Within PBE, bcc elemental iron (at 2 GPa) is found to have a cell parameter a of 2.821 angstrom, a mass density of 8.264 g/cm3, a ⟨d_NN⟩ of 2.443 angstrom and an average Fe-site bond length (8 nearest neighbors) of 2.443 angstrom. Experiment gives Fe (bcc, Im-3m) at ambient pressure a = 2.866 Å. Experiment gives Fe (α (bcc), Im-3m) at ambient pressure a density of 7.88 g/cm³ (293 K).